Simulation summary

Calculations on the etch step (*O)3Si(OH) + HCl(g) → (*O)3SiCl + H2O(g) (HCl replacing OH) on α-quartz SiO2(10-10) with 7.6 vicinal silanols per nm² (1.31 nm² cell) with HSE06-D3(BJ)//r²SCAN+rVV10 with a CCSD(T) cluster correction (remark: r2SCAN+rVV10 missed its lab check on barriers) yield an intrinsic activation barrier (referenced to the adsorbed reactants) of 1.58 eV, a transition state energy E_TS referenced to the free reactants of 1.17 eV and a reverse barrier from the adsorbed products of 1.17 eV.